| Crystal | Symmetry | System | Functional | Remark | Result | measured |
|---|---|---|---|---|---|---|
| CHCHCHCCCHO* dissociation to CHCHCHCCCO* + H* at the (10-11) surface of ruthenium | - | - | r2SCAN+rVV10//rev-vdW-DF2 | not checked against measurements | reaction energy (each species adsorbed separately) 0.01 eV | - |
| amorphous Al2O3 film surface with an areal OH density of 7.2/nm² | - | reaction O-H* + HfCp2Cl2 → O-Hf(C5H5)2Cl* + HCl (HfCp2Cl2 = dichlorobis(cyclopentadienyl)hafnium), supercell area 1.11 nm², p_gas = 10 Pa | transition-state theory on r2SCAN+rVV10 | this method missed its lab check on sticking probabilities; no saddle was found; one patch of a glass that a learned potential made; the slab has a lower form; with estimated vibrations | log10 of the reaction probability per collision (250 °C) 0.0 | - |
| (0001)-oriented wurtzite-phase ZnO, surface-hydroxylated to 5.6 bridging OH groups/nm² | - | surface Zn atom (bonded to 3 O, and to Cl of the adsorbate; 1.4 Å below the adsorbate-free surface's top heavy atom) beside the adsorbed product of the step O-H* + AlCl3 → O-AlCl2* + HCl, at a coverage of 0.92/nm² | r2SCAN+rVV10 | the slab has an unscreened polarization field; the product may have lower forms | shortest bond length Zn-O 1.92 Å; longest bond length Zn-O 1.94 Å; bond length Zn-Cl (to the adsorbate) 2.47 Å | - |
| near-interfacial V_O defect containing 2 added H atoms, a-Al2O3 on a-SiO2 | - | 0.6 Å from interface 1 on the amorphous Al2O3 side | HISS | one site in one model; includes a wider rearrangement of the stack; the same calculation in HSE06 missed its lab check | transition level above valence band of amorphous Al2O3 (+2/0) 3.82 eV | - |
| gaseous ReF2⁻ | - | quintet, anion of: rhenium difluoride | ωB97X-D3(BJ) | - | zero-point energy 0.085 eV | - |
| one I atom filling a single Ti vacancy 1.1 Å beneath the Si/Ti-terminated (0001) facet of Ti5Si3 | - | - | BEEF-vdW on rescaled rev-vdW-DF2 geometries | the same calculation in rev-vdW-DF2 missed its lab check on pure metals; metastable, as a structure with a displaced host atom lies over 1 eV lower | substitution energy (I taken from gaseous HI minus ½ H2, Ti returned to solid Ti) 4.62 eV; segregation energy (from the like site 3.8 Å deep, negative if this site is favored) -1.08 eV | - |
| Mg-Nb co-doped wurtzite GaN with 25% Mg and 12.5% Nb on the cation sites | - | zero external stress, single Ga30Mg12Nb6N48 SQS cell, concerted ferroelectric switching via layered hexagonal geometry | HSE06 on r2SCAN+rVV10 geometries | not checked against measurements | switching barrier 215.5 meV per formula unit | - |
| 3C-CSi | F-43m | P at the Si position (PSi), most stable geometry for each charge state | DD-r2SCAN | not checked against measurements | relaxation volume (charge +1, Fermi level at the valence band top) -2.6 Å³; relaxation volume (charge +1, Fermi level at the conduction band bottom) -2.9 Å³; slope of the formation energy with tensile biaxial strain in the (001) plane (charge +1, Fermi level at the valence band top) 52 meV/%; slope of the formation energy with tensile strain under uniaxial stress along [110] (charge +1, Fermi level at the valence band top) 27 meV/% | - |
| bare noncrystalline HfO2 | - | reaction MoO2Cl2 → MoO2Cl* + Cl*, in-plane cell area 1.19 nm² | ωB97M-V//r2SCAN+rVV10 | not checked against measurements; one patch of a glass that a learned potential made; the path is probably at a poor site | reaction energy (from the separated reactants to the adsorbed products) -2.92 eV | - |
| amorphous In-Ga oxide (In:Ga = 1:1) | - | In atom (bonded to 6 O; 2.57 Å from the defect) at interstitial H (charge +1; as a hydroxyl; nearest metals In at 2.6 Å, Ga at 2.8 Å, In at 2.8 Å, Ga at 3.0 Å and Ga at 3.0 Å) | LAK on r2SCAN geometries | such values missed their lab check, which had only other elements; a learned potential made the glass | quadrupole coupling C_Q of ¹¹⁵In -337 MHz | - |
| hexagonal Pd2Si (palladium silicide) | P-62m | (10-11) facet, outer planes as cut: Si/Pd/Pd/Pd at depths of 0.0/0.2/0.7/1.0 Å | RPBE//rev-vdW-DF2 | not checked against measurements | work function 4.49 eV | Pd2Si (P-62m): work function = 5.1 eV (approximate mid-value of reported values) |
| gas-phase ligand exchange between AlH(CH3)2 and Al(C2H5)3 to form AlH(C2H5)(CH3) and Al(C2H5)2(CH3) | - | - | PBE0-D3(BJ)//ωB97X-D3(BJ) | not checked against measurements | reaction enthalpy at 298 K -0.1 kJ/mol | - |
| isolated neutral V–Zr atom pair | - | lowest-lying state found, unrestricted orbitals | scalar-relativistic CCSD(T) | less sure, as one determinant describes the pair poorly; unlike r2SCAN's | net number of unpaired spins (1.5 Å apart) 3 | - |
| amorphous SiO2 film surface with an areal OH density of 4.1/nm² | - | reaction butanal → C4H8O* (in which the surface's O-Si bond parts), supercell area 1.45 nm², p_gas = 10 Pa | transition-state theory on HSE06-D3(BJ)//r2SCAN+rVV10 | r2SCAN+rVV10 missed its lab check on sticking probabilities; one patch of a glass that a learned potential made; the slab has a lower form; with estimated vibrations | log10 of the net rate per site in s⁻¹, ignoring competing reactions (150 °C) -12.8; log10 of the net rate per site in s⁻¹, ignoring competing reactions (250 °C) -10.5; log10 of the net rate per site in s⁻¹, ignoring competing reactions (350 °C) -9.1; log10 of the net rate per site in s⁻¹, ignoring competing reactions (450 °C) -8.1 | - |
| Si-substituted Pca2₁ ZrO2, 6.25% of cation sites | - | epitaxially strained to the (001) plane of the polar phase at -2% biaxial strain, in its own lowest-energy orientation, single Zr30Si2O64 SQS | HSE06 on r2SCAN+rVV10 geometries | not checked against measurements | energy relative to the polar Pca21 film -1.3 meV per formula unit | - |
| amorphous In-Ga-Zn oxide (In:Ga:Zn = 5:1:6) | - | O atom (of a hydroxyl; neighbours Zn at 2.06 Å (which has 4 O), Zn at 2.11 Å (4 O), In at 2.25 Å (6 O); H at 1.001 Å; 1.0 Å from the defect) at interstitial H (charge +1; as a hydroxyl; nearest metals Zn at 2.4 Å, Zn at 2.5 Å, In at 2.5 Å, Zn at 2.5 Å and Ga at 2.6 Å), 1 eV broadening, energy scale calibrated to ZnO's measured peak | r2SCAN with half a core hole | such values missed their lab check; a learned potential made the glass | onset of the O K-edge absorption (where the cross-section reaches 0.25 Mb) 533.47 eV; centroid of the O K-edge absorption (over 528 to 548 eV) 540.03 eV; peak energy of the O K-edge absorption (1st of 2 peaks) 535.3 eV; peak energy of the O K-edge absorption (2nd of 2 peaks) 540.8 eV | - |
| amorphous InGaZnO4 of low density (5.53 g/cm³) | - | O atom (bonded to 3 In and 1 Zn; to 3 In without the defect; 3.90 Å from the defect) at interstitial H (charge +1; as a hydroxyl; nearest metals Zn at 2.4 Å, Zn at 2.5 Å, Zn at 2.7 Å, In at 3.1 Å and Ga at 3.4 Å) | r2SCAN meta-GGA | not checked against measurements; a learned potential made the glass; includes a lasting rearrangement of the glass; without the cell's charged background, about 0.2 eV higher per unit of positive charge; with the core hole its sign may differ | initial-state O 1s binding-energy shift (relative to its element's mean in the defect-free film) 0.23 eV; initial-state O 1s binding-energy shift (relative to the same atom without the defect) 0.81 eV | - |
| hexagonal YAgSi (yttrium silver silicide) | P-62m | structure optimized with r2SCAN | LAK + Boltzmann transport with a constant mean free path | the same calculation in r2SCAN missed its lab check; so anisotropic that a polycrystal's value can lie far from the mean | ordinary weak-field Hall coefficient at 295 K (negative if electron-like) (field along a) -54.9 ×10⁻¹⁰ m³/C; ordinary weak-field Hall coefficient at 295 K (negative if electron-like) (field along c) 83.9 ×10⁻¹⁰ m³/C; ordinary weak-field Hall coefficient at 295 K (negative if electron-like) (averaged over directions) -8.62 ×10⁻¹⁰ m³/C | - |
| PH3 on an initially clean (010) face of NiSi, orthorhombic Pnma cell, shortest axis b | - | coverage 0.89 per nm², reacted: split into PH2 (on Si) and H (on Si), 1 P-H bond opened | rev-vdW-DF2 | not checked against measurements; the thin slab distorts; the surface is metastable, as it has a lower form; other products may be lower | reactive adsorption energy from the gas (negative if exothermic) -1.67 eV | - |
| amorphous 2:2:1 indium-gallium-zinc oxide | - | O atom (bonded to 3 In and 1 Ga; 3.67 Å from the defect) at interstitial H (charge -1; as a hydroxyl; nearest metals Zn at 2.4 Å, Zn at 2.5 Å, In at 2.8 Å, In at 2.9 Å and In at 2.9 Å) | HSE06 on r2SCAN geometries | such values missed their lab check; a learned potential made the glass; metals trap two of the electrons, and in HSE06 such forms are almost never as stable as charge +1; includes a lasting rearrangement of the glass | quadrupole coupling C_Q of ¹⁷O -2.03 MHz | - |
| reaction TiF4(gas) + 8 SiHCl3(gas) ⟶ TiSi2(solid) + 4 SiCl4(gas) + 2 SiF2(gas) + 8 HCl(gas) | - | - | CCSD(T) with measured sublimation enthalpies and rev-vdW-DF2's formation energy of the solid | - | reaction enthalpy at 298 K 7.23 eV | - |
| gas-phase reaction Si(NMe2)3(OEt) → Si(NMe2)2(OEt) + NMe2 | - | - | a collision-limit estimate on CCSD(T)//PBE0-D3(BJ) | not checked against measurements | log10 of an upper bound on the high-pressure rate constant in s⁻¹ (200 °C) -25.9; log10 of an upper bound on the high-pressure rate constant in s⁻¹ (300 °C) -17.8; log10 of an upper bound on the high-pressure rate constant in s⁻¹ (400 °C) -12.1 | - |
| β-N4Si3 | P63/m | Pd at the Si position (PdSi), spin-polarized, total moment 1 μB at charge state -3 and 0 μB at charge state -4 | HISS | an unsure charge correction; such values missed their lab check | vertical photoionization energy (electron release from charge -4) 2.64 eV; vertical emission energy if radiative (hole capture at charge -4) 3.99 eV | - |
| process e⁻ + BBr3(CO) → BBr3⁻ + CO (DEA, gas phase) | - | - | CCSD(T)//ωB97X-D3(BJ) | not checked against measurements | thermochemical threshold energy at 0 K -0.92 eV | - |